Compound & Case & Functional & Remark & Harmonic frequency ω [cm⁻¹] \\
\hline
amorphous SiO$_2$ surface with 4.1 OH groups per nm² & band of the Si-O stretch of OH bonded to Si (mixed with the bend of OH bonded to Si; motion of the slab's own bonds; the higher in wavenumber of 2 such; one mode per cell) at the reacting site before the step O-H* + Hf(NEtMe)4 → O-Hf(NEtMe)3* + HNEtMe, A$_{cell}$ = 1.5 nm² & PBEsol & such values missed their lab check in r2SCAN+rVV10; one small patch, and a learned potential made the glass & 1057 \\